Computed values

When AlZr₃N₄ (Pm3̄m) is calculated with r2SCAN+rVV10, the density is 6.45 g/cm³, the energy above competing phases is 310 meV/atom, the cohesive energy is 6.74 eV/atom and the states at Fermi level is 0.29 per eV per atom.
When CaBiO₂Cl (P2₁/m) is calculated with r2SCAN, the formation energy is -2.24 eV/atom.